Calculated properties

Compound & Space group & System & Theory & Remark & Result \\
\hline
hafnium cobalt silicide HfCoSi2 & #63 & (001) slab, 7.8 Å thin film & HSE06 & - & density of states within about 0.2 eV of the Fermi level 0.318 states/eV per atom \\
Zr5AlPb2 intermetallic & #140 & (101) slab, 12.3 Å thin film & r²SCAN & - & mean distance to the nearest neighbour 2.884 Å; distance between the film's outermost nuclei 11.17 Å; shortest distance between two atoms 2.750 Å \\
HfCu2In intermetallic & - & (110)-oriented film, about 9 Å thick, with gold in place of the outermost copper & HSE06 & - & density of states within about 0.2 eV of the Fermi level 0.411 states/eV per atom \\
BaPt2Al2 & P4/nmm & neutral Al-on-Pt antisite (5-fold site), 30-atom cell & PBEsol & - & density of states within about 0.4 eV of the Fermi level 0.561 states/eV per atom \\
MgZr2N & R3m & - & PBEsol & - & elastic Debye temperature 402.6 K \\
francium lutetium sulfide FrLuS2 & #194 & - & PET-MAD-S 1.6 (machine-learned potential) & without LO-TO splitting & top optical phonon 278 cm⁻¹ \\
Ba3Au4 intermetallic & #148 & V(Au)^{0} (site 2 of 3), supercell size: 28 atoms & PBEsol & - & density of states within about 0.4 eV of the Fermi level 0.588 states/eV per atom \\
MgPb7SeS7 & #8 & - & r²SCAN & - & energy of formation -0.8 eV per atom \\
H2V2O5 & #12 & - & r²SCAN & - & energy of formation -2.1 eV per atom \\
Ti6Ni7Al16 intermetallic & #225 & V(Ni)^{0} (site 2 of 2), supercell size: 29 atoms & r²SCAN & - & mean outward shift of the defect site's first shell of neighbours -0.024 Å; largest shift of a host atom 0.094 Å \\
Ga5P3As2(100) & #5 & 4.4 Å thin film & r²SCAN & - & electron affinity 4.6 eV \\
Ti6C2N & #136 & - & PBEsol & - & density of states within about 0.4 eV of the Fermi level 0.619 states/eV per atom; shear modulus (Hill average) 121.6 GPa; Young's modulus (Hill average) 304.5 GPa; elastic constant C11 335.5 GPa; elastic constant C12 156.0 GPa; elastic constant C13 111.3 GPa \\
BaGa4Al3 intermetallic & #123 & - & LDA & - & energy of formation -0.3 eV per atom \\
Ag2MnI4 & P-42m & Ga substituting for Mn, 1 in 4 & DD-RSH-CAM & doubtful & theoretical widest gap near the Fermi level 1.516 eV \\
Cd3ZnTe4 & P-4m2 & Au substituting for Cd (site 1 of 2), 1 in 12 & r²SCAN & - & lattice constant a 4.505 Å; lattice constant c 13.06 Å; mean distance from the doped site to its 4 nearest neighbours 2.732 Å; change in volume per atom -1.065 % \\
iron arsenide FeAs4 & #12 & (001) slab, 4.6 Å thin film & PBEsol+SOC & - & density of states within about 0.2 eV of the Fermi level 0.585 states/eV per atom; largest spin moment on one atom 0.906 μB; largest orbital moment on one atom, in size 0.034 μB \\